Calculated properties

We ran LAK on r2SCAN geometries on an O atom (bonded to 1 In and 2 Ga; 2.85 Å from the defect) at an O vacancy (charge 0; the missing O was bonded to 2 In, 1 Ga and 1 Zn; nearest metals Zn at 1.5 Å, In at 1.9 Å, Ga at 2.1 Å, In at 3.0 Å and Ga at 3.6 Å) in amorphous InGaZnO4 cooled from the melt at 3 K/ps (remark: such values missed their lab check; a learned potential made the glass; includes a lasting rearrangement of the glass) and found that its quadrupole coupling C_Q of ¹⁷O is 4.04 MHz.